Calculated properties

crystal; case; theory; remark; result
CH/Ir(100); -; r2SCAN+rVV10//rev-vdW-DF2; the same calculation in rev-vdW-DF2 missed its lab check; ΔE_form (ref. CH4(g) and H2(g)) 0.13 eV
RuO(CH2CHCHCH2)(ads) on O-precovered Ru(10-15) with an O areal density of 8.9 × 10^14 cm⁻²; supercell area of 1.35 nm²; RPBE//rev-vdW-DF2; "the same calculation in rev-vdW-DF2 missed its lab check on clean surfaces; the layer rearranges into a higher form than its reference, and a lower one may exist; the search may have missed a lower arrangement of the layer"; formation energy relative to Ru(s), CH4(g), H2O(g) and H2(g) 6.26 eV